compound & space group & theory & frequency of the lowest Γ-point optical mode (negative values denote imaginary frequencies) [cm⁻¹] \\
\hline
MoMnIrGe & F-43m, cubic & LDA & 176.2 \\